With r2SCAN+rVV10, we obtain for TiO2:Y,Ta (rutile, 1 Y_Ti + 1 Ta_Ti in 16 f.u.) (space group Cm, lowest-energy configuration sampled, fully relaxed at zero pressure, a ≤ b in the parent rutile frame) (remark: not checked against measurements; the rutile cell can't hold a distortion that may lower it; functionals disagree on how polar it is; undoped rutile TiO2 comes out much too soft; includes local shifts around the defects) an average polar displacement of Ti along a of 0.001 angstrom, a mean Ti polar displacement ⟨ub⟩ of 0.001 angstrom and a mean polar displacement Δ_Ti along c of 0.046 angstrom.
Calculations on the anatase polymorph of TiO2 with substitution of 2 Ti by In and 2 O by Cl in every 8 formula units (lowest-energy configuration found, zero stress, space group Cm, ideal anatase axes with a ≤ b) with r2SCAN+rVV10 (remark: not checked against measurements; the anatase cell is probably only metastable; includes local shifts around the defects) yield an average polar displacement of Ti along a of 0.000 angstrom, a mean Ti polar displacement ⟨ub⟩ of 0.260 angstrom, a mean polar displacement Δ_Ti along c of 0.022 angstrom and a P_ionic from formal oxidation states of 27.6 μC/cm2.
Calculations on Te-doped anatase TiO2 (3 Te replacing Ti per 8 f.u.) (one SQS supercell relaxed to zero stress, P1 symmetry, parent anatase axes, a ≤ b) with DFT (PBEsol) (remark: not checked against measurements; the anatase cell is partly reconstructed; includes local shifts around the defects) yield an average polar displacement of Ti along a of 0.032 angstrom, a mean Ti polar displacement ⟨ub⟩ of 0.021 angstrom and a mean polar displacement Δ_Ti along c of 0.019 angstrom.
Calculations on anatase TiO2 with 1 C for Ti in 8 formula units (stress-free, space group P1, the ideal anatase cell's axes a ≤ b) with r2SCAN+rVV10 (remark: not checked against measurements; includes local shifts around the defects) yield an average polar displacement of Ti along a of 0.014 angstrom, a mean Ti polar displacement ⟨ub⟩ of 0.014 angstrom and a mean polar displacement Δ_Ti along c of 0.024 angstrom.
With DFT (PBEsol), we obtain for perovskite-phase SrTiO3 with 1 aluminum substituted for titanium and 1 hydrogen interstitial for every 4 formula units (stress-free P1 cell, most stable ordering found, pseudocubic frame with a ≤ b ≤ c) (remark: not checked against measurements; omits the quantum motion that keeps real SrTiO3 non-polar; includes local shifts around the defects) an average polar displacement of Ti along a of 0.058 angstrom, a mean Ti polar displacement ⟨ub⟩ of 0.028 angstrom and a mean polar displacement Δ_Ti along c of 0.121 angstrom.
With DFT-LDA, we obtain for anatase TiO2 with 1 La for Ti and 1 Ta for Ti in 8 formula units (lowest arrangement found, stress-free, space group P1, the ideal anatase cell's axes a ≤ b) (remark: not checked against measurements; includes local shifts around the defects) an average polar displacement of Ti along a of 0.029 angstrom, a mean Ti polar displacement ⟨ub⟩ of 0.014 angstrom and a mean polar displacement Δ_Ti along c of 0.083 angstrom.
With DFT-LDA, we obtain for rutile TiO2 with 2 La for Ti and 1 O vacancy in 8 formula units (lowest arrangement found, (110) film at -2% biaxial strain, space group P1, the ideal rutile cell's axes a ≤ b) (remark: not checked against measurements; the rutile cell is probably only metastable; the rutile cell is partly reconstructed; for one orientation of the dopants; undoped rutile TiO2 comes out much too soft; includes local shifts around the defects) an average polar displacement of Ti along a of 0.044 angstrom, a mean Ti polar displacement ⟨ub⟩ of 0.026 angstrom, a mean polar displacement Δ_Ti along c of 0.014 angstrom and a P_ionic from formal oxidation states of 6.2 μC/cm2.
With r2SCAN+rVV10, we obtain for a (001) superlattice of perovskite SrTiO3 and BaZrO3 (2 and 2 cation planes in turn, stress-free, space group Pc, pseudocubic axes a ≤ b) (remark: not checked against measurements; omits the quantum motion that keeps real SrTiO3 non-polar) an average polar displacement of Ti along a of 0.161 angstrom, a mean Ti polar displacement ⟨ub⟩ of 0.161 angstrom and a mean polar displacement Δ_Ti along c of 0.044 angstrom.